- YPtAuAg (I4̄m2), ε_[001] = +0.5%, uniaxial: PBEsol volume 18.2 Å³ per atom
- BePb₂S₃ (Immm): PET-OMat-S (machine-learned potential) volume 22.0 Å³ per atom
- Ti3NbSi8 (Cm): MACE-MPA-0 (machine-learned potential) volume 14.5 Å³ per atom
- Na₃LiH₄Se₄ (P1): PET-MAD-S 1.6+D3(BJ) (machine-learned potential) (remark: doubtful) volume 21.9 Å³ per atom
- Ba₃NiO₄ (R3̄c): r2SCAN+rVV10 volume 18.1 Å³ per atom
- Y6Mg2AlIn3 (I4mm): PBEsol volume 25.3 Å³ per atom
- Sc₂InN₃ (C2/m): r2SCAN volume 11.8 Å³ per atom
- TaWAs2 (Imm2): optPBE-vdW volume 17.3 Å³ per atom
- V8Rh (I4/mmm): HSEsol volume 12.6 Å³ per atom
- MoV₂S₄Se₂ (P3̄m1): rVV10 volume 18.9 Å³ per atom
- AgSn₄ (Ccce): optB86b-vdW volume 25.7 Å³ per atom
- EuPtSn₂Si (I4mm): HSE06 volume 23.0 Å³ per atom
- RuAgZn₂ (P4/mmm): PBEsol volume 13.9 Å³ per atom
- CaCdF₄ (I4₁/amd): WC volume 13.0 Å³ per atom
- PbZn₃S₃Te (P3m1): HSE06 volume 25.5 Å³ per atom
- Zr₄CoPd (I422): EAM (force field) volume 19.8 Å³ per atom
- HfTaW₂C₄ (Cmmm): r2SCAN volume 11.0 Å³ per atom
- Mg₃Pb₄S₇ (R3̄m), ε_[0001] = +1.5%, uniaxial: PBEsol volume 22.2 Å³ per atom
- Ag2MnSnS4 (I-42m): N12 volume 19.2 Å³ per atom
- TiRh₂Zn (Fm3̄m): r2SCAN+D3(BJ)-ATM volume 13.7 Å³ per atom
- PdPtSn₂S₈ (P1̄), under biaxial strain of +3.6% in the (100) plane: rVV10 volume 22.3 Å³ per atom
- Sr₄N₂ClI (R3̄m): r2SCAN volume 25.1 Å³ per atom
- In₂GaP₃ (P3m1): PBEsol volume 23.6 Å³ per atom
- zincblende Si₀.₅Ge₀.₅, under biaxial strain of +2.4% in the (111) plane: HSE06 volume 22.2 Å³ per atom